Crystal & Case & Method & Remark & Molecular adsorption energy (negative if bound) [eV] \\
\hline
amorphous SiO2 with 4.1 OH per nm² & (2,4-dimethylpentadienyl)(ethylcyclopentadienyl)ruthenium adsorbed on a full inhibitor layer of butylphosphonic acid (bound by BuPO3H2 + OH* → PC4H10O3* + H2O; 3.4 per nm²), less one molecule per cell,, 1.45 nm² cell & rev-vdW-DF2//r2SCAN+rVV10 & not checked against measurements; one patch of a glass that a learned potential made; the slab has a lower form & -0.88 \\